HSE run on monoclinic HfO2 [P21/c], La on Hf's site next to W on Hf's site, charge -2, spin 3/2, about C1 symmetry, nucleus: Hf with 7 O at 2.03 to 2.27 Å, 3.35 Å from the atom with the most spin (remark: hardly checked against measurements for such a metal; the isotropic part lacks core polarization) finished: isotropic ¹⁷⁷Hf hyperfine coupling a = 5.75 MHz, axial ¹⁷⁷Hf hyperfine coupling b (A∥ = a + 2b) = -0.22 MHz